Computed values

nowackiite (Cu6Zn3As4S12), Cu vacancy, 9b site (0.04, 0.59, 0), under growth conditions most favorable to the defect / r2SCAN with HSE06 band edges / midgap formation energy: -0.03 eV